Simulation summary

Compound; Space group; System; Theory; Remark; Surface energy [J/m2]
V5Co; Cmmm; (010) surface, 18.3 Å film; vdW-DF3-opt2; doubtful: it includes the strain energy of another functional's geometry; 3.21
orthorhombic MgCd2SSe2 (010); Cmc2_1; t_film = 7.3 Å; PBEsol+D3; doubtful: it includes the strain energy of another functional's geometry; 0.52